Computed values

compound	system	method	remark	zero-point correction to the solution energy at the most stable site (from F2 gas) [eV]	zero-point correction to the activation energy of diffusion [eV]
additional F atom in a-Ta₅₀Si₂₀N₃₀	results from individual cells averaged	r²SCAN	not checked against measurements; a most stable site has a host atom moved to another place, and a lower one may have been missed; the glass itself settled at a site, which makes this unsure; a learned potential made the glass	0.02	-0.01